First-principles data

## CuPbAsS3 in Pmn21, #31, As(S)[0] (site 4 of 4), 24-atom cell, μ_i = μ_i(pure element)
LDA results
remark: doubtful: it includes the strain energy of another functional's geometry
E_f: 1.57 eV

## Ca2PdCu4Ge3 in P-4m2, #115, Ge(i)[0], 30 atoms per supercell
vdW-DF2 results
density of states within about 0.4 eV of the Fermi energy: 0.379 states/eV per atom

## RhNiCu4 in P4/mmm, (110) surface, 3.6 Å film
PBEsol+SOC results
workfunction: 4.96 eV

## La5Ag2Sn in I4/mcm
mTASK results
density of states within about 0.4 eV of the Fermi energy: 0.909 states/eV per atom